Computed values

At the r²SCAN+U level, Mn2GdRaO5 [P4/mmm, no. 123] shows a minimum manganese–oxygen bond distance d_min of 2.02 angstrom, a minimum gadolinium–oxygen bond distance d_min of 2.45 angstrom and a minimum radium–oxygen bond distance d_min of 2.81 angstrom.